Simulation summary

Compound	Symmetry	Functional	Result
orthorhombic ZrTi$_{3}$N$_{4}$	#65	r2SCAN+DMFT at 600 K with a fixed double counting, paramagnetic	DMFT gap in the paramagnetic phase 0.0 eV; correlation-induced mass enhancement calculated with DMFT 1.19; DMFT-calculated electronic heat capacity coefficient per f.u. 9.0 mJ/(mol K²); DMFT local moment μ$_{loc}$ (instantaneous) 1.448 μB; long-time μ$_{loc}$ (DMFT) 0.10 μB
monoclinic Sc$_{2}$Ti$_{3}$Si$_{4}$	#14	DFT-r2SCAN	atomic volume 16 Å³ per atom